Computed values

DFT (PBEsol) predicts that orthorhombic ordered CoNiSn0.5Si0.5 (space group Pmc21) (1 + 1 superlattice) has an average distance d_avg from Sn to the 10 nearest atoms of 2.553 Å.